- rhombohedral HgSiF6 (R-3, no. 148): HLE16 ⟨ε_∞⟩ 2.065, direction-averaged n(0) 1.437, n_e − n_o 0.011
- cubic CaY2O4 (Fd-3m, no. 227): r2SCAN+D3(BJ) ⟨ε_∞⟩ 3.479, direction-averaged n(0) 1.865, n_e − n_o 0.000
- trigonal Ga2BP3 (P3m1, no. 156): PBEsol (remark: doubtful) ⟨ε_∞⟩ 10.73, direction-averaged n(0) 3.275
- orthorhombic PbCd2S3 (Imm2, no. 44): AM05 ⟨ε_∞⟩ 6.334, direction-averaged n(0) 2.517